DFT results

At the r²SCAN level, NiUSe₃ [Pnma, No. 62] shows a Ni-site V_zz of -11.8 ×10²¹ V/m², a quadrupole asymmetry parameter for nickel of 0.14, a Ni quadrupolar coupling constant C_Q (absolute value) of 46.1 MHz and a highest NQR transition frequency for Ni of 23.2 MHz.
At the r²SCAN level, Fe2Co4AlSi [R-3m] shows a K_0 of 219 GPa.
According to r²SCAN, Al₃Si [Pm3̄m, No. 221] has a Re ε_r at 633 nm wavelength of -51 and an ε_2 at 633 nm of 38.
According to r2SCAN+rVV10, C₄H₁₂F₂Ga₂N₂O₈P₂ [P1̄, No. 2] has an E_form of -1.23 eV atom⁻¹.